DFT results

scalar-relativistic LDA gives the Se–Sr pair (neutral atoms, isolated) (lowest electronic state found, head-on collision, by centre-of-mass energy) (remark: not checked against measurements) a closest-approach distance at 1 eV of 1.920 angstrom, a closest-approach distance at 3 eV of 1.847 angstrom, a closest-approach distance at 10 eV of 1.675 angstrom, a closest-approach distance at 30 eV of 1.425 angstrom, a closest-approach distance at 100 eV of 1.126 angstrom and a closest-approach distance at 300 eV of 0.857 angstrom. scalar-relativistic LDA predicts that the Si–Sn pair (neutral atoms, isolated) (lowest electronic state found, head-on collision, by centre-of-mass energy) (remark: not checked against measurements) has a closest-approach distance at 1 eV of 1.771 angstrom, a closest-approach distance at 3 eV of 1.691 angstrom, a closest-approach distance at 10 eV of 1.521 angstrom, a closest-approach distance at 30 eV of 1.292 angstrom, a closest-approach distance at 100 eV of 1.016 angstrom and a closest-approach distance at 300 eV of 0.788 angstrom. scalar-relativistic r2SCAN predicts that the H–Au pair (neutral atoms, isolated) (lowest electronic state found, head-on collision, by centre-of-mass energy) (remark: not checked against measurements) has a closest-approach distance at 1000 eV of 0.2261 angstrom and a closest-approach distance at 3000 eV of 0.132 angstrom. scalar-relativistic MP2 gives the Si–Cd pair (neutral atoms, isolated) (lowest electronic state found, head-on collision, by centre-of-mass energy) (remark: not checked against measurements) a closest-approach distance at 1 eV of 1.961 angstrom, a closest-approach distance at 3 eV of 1.803 angstrom, a closest-approach distance at 10 eV of 1.555 angstrom, a closest-approach distance at 30 eV of 1.290 angstrom, a closest-approach distance at 100 eV of 1.014 angstrom and a closest-approach distance at 300 eV of 0.786 angstrom. scalar-relativistic Hartree-Fock predicts that the Zn–W pair (neutral atoms, isolated) (lowest electronic state found, head-on collision, by centre-of-mass energy) (remark: not checked against measurements) has a closest-approach distance at 300 eV of 0.873 angstrom, a closest-approach distance at 1000 eV of 0.655 angstrom and a closest-approach distance at 3000 eV of 0.4805 angstrom. scalar-relativistic MP2 gives the Xe–Tl pair (neutral atoms, isolated) (lowest electronic state found, head-on collision, by centre-of-mass energy) (remark: not checked against measurements; less sure, as one determinant describes the pair poorly) a closest-approach distance at 1000 eV of 0.790 angstrom. scalar-relativistic MP2 predicts that an isolated pair of neutral S and Bi atoms (lowest electronic state found, head-on collision, by centre-of-mass energy) (remark: not checked against measurements; lacks spin-orbit coupling, which matters here) has a closest-approach distance at 1 eV of 1.842 angstrom, a closest-approach distance at 3 eV of 1.774 angstrom, a closest-approach distance at 10 eV of 1.623 angstrom, a closest-approach distance at 30 eV of 1.412 angstrom and a closest-approach distance at 100 eV of 1.123 angstrom. scalar-relativistic r2SCAN gives the O–Rb pair (neutral atoms, isolated) (lowest electronic state found, head-on collision, by centre-of-mass energy) (remark: not checked against measurements) a closest-approach distance at 1 eV of 1.557 angstrom, a closest-approach distance at 3 eV of 1.460 angstrom, a closest-approach distance at 10 eV of 1.273 angstrom, a closest-approach distance at 30 eV of 1.070 angstrom, a closest-approach distance at 100 eV of 0.846 angstrom and a closest-approach distance at 300 eV of 0.639 angstrom. scalar-relativistic r2SCAN predicts that the Sn–Pt pair (neutral atoms, isolated) (lowest electronic state found, head-on collision, by centre-of-mass energy) (remark: not checked against measurements; lacks spin-orbit coupling, which matters here) has a closest-approach distance at 1 eV of 1.867 angstrom, a closest-approach distance at 3 eV of 1.815 angstrom, a closest-approach distance at 10 eV of 1.690 angstrom, a closest-approach distance at 30 eV of 1.511 angstrom, a closest-approach distance at 100 eV of 1.258 angstrom and a closest-approach distance at 300 eV of 1.009 angstrom. scalar-relativistic MP2 gives the Cl–Cu pair (neutral atoms, isolated) (lowest electronic state found, head-on collision, by centre-of-mass energy) (remark: not checked against measurements) a closest-approach distance at 1000 eV of 0.4912 angstrom and a closest-approach distance at 3000 eV of 0.3276 angstrom. scalar-relativistic LDA predicts that the C–Zn pair (neutral atoms, isolated) (lowest electronic state found, head-on collision, by centre-of-mass energy) (remark: not checked against measurements) has a closest-approach distance at 1000 eV of 0.3526 angstrom and a closest-approach distance at 3000 eV of 0.2169 angstrom. scalar-relativistic Hartree-Fock gives the K–Xe pair (neutral atoms, isolated) (lowest electronic state found, head-on collision, by centre-of-mass energy) (remark: not checked against measurements) a closest-approach distance at 1000 eV of 0.609 angstrom and a closest-approach distance at 3000 eV of 0.4136 angstrom. scalar-relativistic Hartree-Fock predicts that an isolated pair of neutral Cu and Sn atoms (lowest electronic state found, head-on collision, by centre-of-mass energy) (remark: not checked against measurements) has a closest-approach distance at 1 eV of 2.043 angstrom, a closest-approach distance at 3 eV of 1.867 angstrom, a closest-approach distance at 10 eV of 1.614 angstrom, a closest-approach distance at 30 eV of 1.368 angstrom, a closest-approach distance at 100 eV of 1.106 angstrom and a closest-approach distance at 300 eV of 0.870 angstrom. scalar-relativistic r2SCAN gives the Tc–Rh pair (neutral atoms, isolated) (lowest electronic state found, head-on collision, by centre-of-mass energy) (remark: not checked against measurements) a closest-approach distance at 1000 eV of 0.687 angstrom and a closest-approach distance at 3000 eV of 0.4875 angstrom. scalar-relativistic MP2 gives the Ni–La pair (neutral atoms, isolated) (lowest electronic state found, head-on collision, by centre-of-mass energy) (remark: not checked against measurements) a closest-approach distance at 300 eV of 0.859 angstrom, a closest-approach distance at 1000 eV of 0.635 angstrom and a closest-approach distance at 3000 eV of 0.4555 angstrom. scalar-relativistic PBE0 gives the Hg–Tl pair (neutral atoms, isolated) (lowest electronic state found, head-on collision, by centre-of-mass energy) (remark: not checked against measurements; lacks spin-orbit coupling, which matters here) a closest-approach distance at 1 eV of 2.358 angstrom, a closest-approach distance at 3 eV of 2.148 angstrom, a closest-approach distance at 10 eV of 1.881 angstrom, a closest-approach distance at 30 eV of 1.623 angstrom and a closest-approach distance at 100 eV of 1.333 angstrom.